1. SnPtSe (P2$_{1}$3, no. 198): r2SCAN+rVV10 enthalpy of formation -0.65 eV/atom
2. Au$_{2}$ReSc$_{8}$ (C2/m, no. 12): r²SCAN enthalpy of formation -0.43 eV/atom
3. Al$_{2}$Ca$_{3}$Si$_{2}$ (Immm, no. 71): r²SCAN enthalpy of formation -0.50 eV/atom
4. NbTiC (P3m1, no. 156), no spin: r²SCAN enthalpy of formation -0.62 eV/atom